| Compound | Symmetry | System | Method | Remark | net spin moment [μ_B/atom] | lab value |
|---|---|---|---|---|---|---|
| FePt3Ni2 | P1 | P1 order | r2SCAN+rVV10 | - | 0.99 | - |
| Co3 Pt2 Rh1 | #25 | - | r2SCAN meta-GGA | - | 1.32 | - |
| C4 Ta1 Ti2 V3 | #164 | at 16 GPa | mBEEF | - | 0.24 | - |
| As1 Fe1 Ni5 | #123 | - | v2-sregTM | - | 0.70 | - |
| Co4 Fe8 Ge3 Sn1 | #215 | - | r2SCAN meta-GGA | - | 1.50 | - |
| Zr3FeSe6 | R-3 | - | N12 | - | 0.00 | - |
| Ag2FeCuP2O8 | P-4 | +1.5% uniaxial strain along [001] | HSE06 hybrid DFT | doubtful: it relaxed to a cell whose proportions differ from the given one's by over 8% | 0.36 | - |
| B2 Co5 | #15 | - | vdW-DF | - | 0.70 | - |
| Ir1 Mn1 | #123 | +1.2% shear strain between [110] and [001] | r2SCAN meta-GGA | - | 0.00 | - |
| BaCr2O5 | Pmmn | - | AK13 | - | 0.00 | - |
| Fe6 Ga1 In1 | #123 | - | r2SCAN+SOC | - | 1.89 | - |
| CrAs | I41md | - | r2SCAN meta-GGA | - | 1.50 | CrAs (zincblende, F-43m): saturation moment per atom 1.5 μB (film, 300 K, epitaxial on GaAs(001), field in plane, SQUID magnetometry) |
| Co1 Ni3 S2 Se2 | #35 | - | DFT (PBEsol) | - | 0.18 | - |
| Ni4 Pd3 | #44 | spins ferromagnetic | r2SCAN-L | - | 0.55 | - |
| F6 Mg1 V1 | #225 | - | TASK | - | 0.12 | - |
| Co1 F6 Ga1 | #148 | +1.5% uniaxial strain along [0001] | HSE06 hybrid DFT | - | 0.50 | - |
| Ag1 Co3 Nb1 Ni1 | #160 | - | DFT (PBEsol) | - | 0.38 | - |
| Co4 Fe1 Ni12 Pt1 | #2 | +2% uniaxial strain along [100] | DFT (PBEsol) | - | 0.97 | - |
| Co3 Ga4 Mn1 | #123 | - | DFT (PBEsol) | - | 0.30 | - |
| Al3 Fe1 Ru4 | #123 | - | rev-vdW-DF2 | - | 0.00 | - |
| Ba6 Mo3 O14 | #143 | - | DFT-LDA | - | 0.07 | - |
| vanadium(IV) telluride (VTe2) | #186 | +2.25% biaxial strain in the (0001) plane, other dimensions held | r2SCAN+rVV10 | doubtful | 0.44 | - |
| Al2 Ti5 W1 | #115 | - | r2SCAN+D3(BJ) | - | 0.27 | - |
| Cu1 Dy1 Pb1 | #131 | - | DFT (PBEsol) | - | 1.60 | - |